Calculated properties

According to r2SCAN ΔSCF on r2SCAN+rVV10 geometries, a surface Mg atom (bonded to 5 O, and to Cl of the adsorbate; 0.2 Å above the adsorbate-free surface's top heavy atom) beside reacted HCl (split into Cl (on Mg) and H (on O)) on pristine MgO(100) (0.71 nm⁻² coverage) (remark: its lab check passed, but had no case like this; its calibration, in a metal, may not carry over; other products may be lower) has a Mg 2p3/2 BE (vs. E_vac of the adsorbate-free surface, one-point calibration to experiment) of 53.85 eV.